When wurtzite GaN containing 33.3 at.% scandium relative to total cations ((0001)-oriented film at +3% biaxial strain, single Ga32Sc16N48 special quasirandom structure) is calculated with r2SCAN+rVV10, the ρ is 5.003 g/cm³, the effective polar phonon frequency normal to the c axis is 507 1/cm and the effective frequency of polar phonons polarized along c is 409 1/cm.
When a random distribution of Si on the Ti sublattice of titanium disilicide (TiSi2) [#70] (defect-to-lattice-site ratio 6.2:100, corresponding to 19% of the titanium positions) is calculated with GGA-PBEsol (remark: many defects may have changed form on relaxing), the mass density is 3.98 g/cm³ and the relative volume difference from the pristine crystal with the same number of sites (uncertain by 0.5 percentage points or more) is 1.4 %.
When amorphous Ru37Ta37N26 (without spin) is calculated with RPBE on rescaled r2SCAN cells (remark: not checked against measurements; a learned potential made the glass), the ρ is 12.83 g/cm³.
We ran GGA-PBEsol on a random distribution of Ni on the Si sublattice of dinickel silicide (Ni2Si) [#62] (defect-to-lattice-site ratio 12.0:100, corresponding to 36% of the silicon positions) (remark: a cell changed shape, which a film might not allow) and found that its mass density is 8.31 g/cm³ and its relative volume difference from the pristine crystal with the same number of sites (uncertain by 0.5 percentage points or more) is -1.5 %.
When Ti lattice sites left vacant at random in pentatitanium trisilicide (Ti5Si3) [#193] (defect-to-lattice-site ratio 6.2:100, corresponding to 10% of the titanium positions) is calculated with GGA-PBEsol, the mass density is 4.19 g/cm³ and the relative volume difference from the pristine crystal with the same number of sites (uncertain by 0.5 percentage points or more) is -1.4 %.
When solid C5H10Ge (SMILES C#[C][Ge]([CH3])([CH3])[CH3]) (molecular crystal, space group P21, 6 formula units per primitive cell, hypothetical packing copied from the Si analogue) is calculated with rev-vdW-DF2, the ρ is 1.389 g/cm³ and the lattice constant along the unique axis is 5.586 Å.
We ran r2SCAN+rVV10 on SiOₓ glass (x = 1.75, simulated as Si40O70) (for a set of 5 structural models, each with 110 atoms) (remark: the glass is a bond-switching model) and found that its density is 2.25 g/cm³.
We ran r2SCAN+rVV10 on polar orthorhombic (Pca21) ZrO2 with Bi on 18.8% of the cation sites and compensating vacancies on 4.69% of the O sites (stress-free, one quasi-random Zr26Bi6O61 cell) (remark: a more distorted form of the stress-free polar phase is lower) and found that its ρ is 6.721 g/cm³ and its effective polar phonon wavenumber is 272 1/cm.
We ran r2SCAN+rVV10 on tetragonal (P42/nmc) ZrO2:Tm with Tm at a cation-site fraction of 18.8% and compensating V_O at an O-site fraction of 4.69% (zero stress, one Zr26Tm6O61 special quasirandom structure (SQS)) (remark: nearer to cubic than to tetragonal) and found that its ρ is 6.692 g/cm³ and its effective polar phonon wavenumber is 249 1/cm.
We ran r2SCAN+rVV10 on titanium-doped tetragonal-phase Hf0.5Zr0.5O2 (P42/nmc), doping level 6.25% of cation sites (epitaxially strained to the (111) plane of the polar phase at 0% biaxial strain, in its own lowest-energy orientation, single Hf15Zr15Ti2O64 SQS) (remark: the tetragonal cell is distorted, and is tetragonal only on average) and found that its ρ is 8.027 g/cm³ and its effective polar phonon wavenumber is 194 1/cm.
We ran r2SCAN+rVV10 on polar orthorhombic (Pca21) HfO2 with Mg on 3.12% of the cation sites and compensating vacancies on 1.56% of the O sites ((001) film at -1% biaxial strain, one quasi-random Hf31MgO63 cell) and found that its ρ is 10.436 g/cm³ and its effective polar phonon wavenumber is 319 1/cm.
When site-exchange disorder in lithium aluminide (LiAl) [#227] (chemical long-range order 0.00 on a scale from 0 for random to 1 for ordered) is calculated with GGA-PBEsol (remark: a cell changed shape, which a film might not allow), the mass density is 1.73 g/cm³ and the relative volume difference from the pristine crystal with the same number of sites (uncertain by 0.5 percentage points or more) is 2.2 %.
We ran r2SCAN+rVV10 on polar orthorhombic (Pca21) Hf0.5Zr0.5O2 with Gd on 6.25% of the cation sites and compensating vacancies on 1.56% of the O sites ((111) film at +1% biaxial strain, one quasi-random Hf15Zr15Gd2O63 cell) and found that its ρ is 8.114 g/cm³ and its effective polar phonon wavenumber is 290 1/cm.
We ran r2SCAN+rVV10 on Sc-doped wurtzite GaN with Sc on 16.7% of cation sites, confined to alternate (0001) planes (Ga40Sc8N48 cell at its equilibrium lattice parameters) and found that its ρ is 5.609 g/cm³, its effective polar phonon frequency normal to the c axis is 546 1/cm and its effective frequency of polar phonons polarized along c is 510 1/cm.
When Pca2₁ HfO2 with 9.38% Zn on cation sites, compensated by vacancies on 4.69% of O sites (zero stress, one Hf29Zn3O61 special quasirandom structure (SQS)) is calculated with r2SCAN+rVV10, the ρ is 10.027 g/cm³ and the effective polar phonon wavenumber is 293 1/cm.
When wurtzite GaN with Mg on 8.33% of the cation sites and Si on 8.33% of the cation sites ((0001) film at -2% biaxial strain, one quasi-random Ga40Mg4Si4N48 cell) is calculated with r2SCAN+rVV10, the ρ is 5.832 g/cm³, the effective polar phonon frequency normal to the c axis is 587 1/cm and the effective frequency of polar phonons polarized along c is 553 1/cm.
When Ca-Nb co-doped m-Hf0.5Zr0.5O2 (P21/c), 6.25 cat% Ca and 12.5 cat% Nb (zero stress, one Hf13Zr13Nb4Ca2O64 special quasirandom structure (SQS)) is calculated with r2SCAN+rVV10, the ρ is 7.482 g/cm³ and the effective polar phonon wavenumber is 340 1/cm.
When monoclinic (P21/c) Hf0.5Zr0.5O2 (clamped to the polar phase's (101) plane at +2% biaxial strain, in its own lowest orientation, one quasi-random Hf16Zr16O64 cell) is calculated with r2SCAN+rVV10, the ρ is 8.450 g/cm³ and the effective polar phonon wavenumber is 354 1/cm.
When (Gd, Ta)-codoped t-ZrO2 (P42/nmc) with dopants on 3.12% and 3.12% of cation sites, respectively (zero stress, one Zr30GdTaO64 special quasirandom structure (SQS)) is calculated with r2SCAN+rVV10, the ρ is 6.304 g/cm³ and the effective polar phonon wavenumber is 190 1/cm.
We ran r2SCAN+rVV10 on tetragonal (P42/nmc) HfO2:Ba with Ba at a cation-site fraction of 3.12% and compensating V_O at an O-site fraction of 1.56% (epitaxially strained to the (111) plane of the polar phase at 0% biaxial strain, in its own lowest-energy orientation, single Hf31BaO63 SQS) (remark: the tetragonal cell is distorted, and is tetragonal only on average) and found that its ρ is 10.442 g/cm³ and its effective polar phonon wavenumber is 252 1/cm.
We ran r2SCAN+rVV10 on (Si, Ce)-codoped t-ZrO2 (P42/nmc) with dopants on 6.25% and 6.25% of cation sites, respectively (zero stress, one Zr28Si2Ce2O64 special quasirandom structure (SQS)) (remark: the tetragonal cell is distorted, and is tetragonal only on average) and found that its ρ is 5.983 g/cm³.
When germanium-doped tetragonal-phase HfO2 (P42/nmc), doping level 18.8% of cation sites (zero stress, one Hf26Ge6O64 special quasirandom structure (SQS)) is calculated with r2SCAN+rVV10 (remark: the tetragonal cell is distorted, and is tetragonal only on average), the ρ is 9.665 g/cm³ and the effective polar phonon wavenumber is 262 1/cm.
When wurtzite AlN containing 8.33 at.% lanthanum relative to total cations ((0001)-oriented film at -1% biaxial strain, single Al44La4N48 special quasirandom structure) is calculated with r2SCAN+rVV10, the ρ is 3.814 g/cm³, the effective polar phonon frequency normal to the c axis is 603 1/cm and the effective frequency of polar phonons polarized along c is 543 1/cm.
When polar orthorhombic (Pca21) ZrO2 with Sc on 12.5% of the cation sites and Ta on 12.5% of the cation sites (stress-free, one quasi-random Zr24Sc4Ta4O64 cell) is calculated with r2SCAN+rVV10, the ρ is 6.411 g/cm³ and the effective polar phonon wavenumber is 307 1/cm.
We ran r2SCAN+rVV10 on tetragonal (P42/nmc) HfO2 with Co on 3.12% of the cation sites and compensating vacancies on 1.56% of the O sites (stress-free, one quasi-random Hf31CoO63 cell) and found that its ρ is 10.389 g/cm³.
When tetragonal (P42/nmc) HfO2:Nd with Nd at a cation-site fraction of 6.25% and compensating V_O at an O-site fraction of 1.56% (epitaxially strained to the (111) plane of the polar phase at +2% biaxial strain, in its own lowest-energy orientation, single Hf30Nd2O63 SQS) is calculated with r2SCAN+rVV10 (remark: the tetragonal cell is distorted, and is tetragonal only on average), the ρ is 10.125 g/cm³ and the effective polar phonon wavenumber is 245 1/cm.
We ran r2SCAN+rVV10 on wurtzite-structure GaN containing 4.17 at.% lithium and 8.33 at.% zirconium relative to total cations (zero stress, one Ga42Zr4Li2N48 special quasirandom structure (SQS)) and found that its ρ is 5.916 g/cm³, its effective polar phonon frequency normal to the c axis is 539 1/cm and its effective frequency of polar phonons polarized along c is 496 1/cm.
When the P21/c phase of HfO2 (in-plane cell vectors of the polar phase's (111) plane scaled by +1% biaxial strain, own orientation of lowest energy) is calculated with r2SCAN+rVV10, the ρ is 10.689 g/cm³ and the effective polar phonon wavenumber is 343 1/cm.
We ran GGA-PBEsol on a random distribution of Si on the Ni sublattice of nickel monosilicide (NiSi) [#62] (defect-to-lattice-site ratio 3.1:100, corresponding to 6% of the nickel positions) (remark: a cell changed shape, which a film might not allow) and found that its mass density is 5.86 g/cm³ and its relative volume difference from the pristine crystal with the same number of sites (uncertain by 0.5 percentage points or more) is 1.6 %.
We ran r2SCAN+rVV10 on wurtzite-structure GaN containing 25 at.% strontium and 25 at.% tin relative to total cations (zero stress, one Ga24Sr12Sn12N48 special quasirandom structure (SQS)) and found that its ρ is 5.829 g/cm³.
When tetragonal (P42/nmc) HfO2 with Al on 12.5% of the cation sites and compensating vacancies on 3.12% of the O sites (clamped to the polar phase's (111) plane at -2% biaxial strain, in its own lowest orientation, one quasi-random Hf28Al4O62 cell) is calculated with r2SCAN+rVV10 (remark: the tetragonal cell is distorted, and is tetragonal only on average), the ρ is 9.773 g/cm³ and the effective polar phonon wavenumber is 284 1/cm.
We ran r2SCAN+rVV10 on wz-ZnO ((0001) film, 0% epitaxial strain) and found that its ρ is 5.772 g/cm³, its effective polar phonon frequency normal to the c axis is 405 1/cm and its effective frequency of polar phonons polarized along c is 384 1/cm.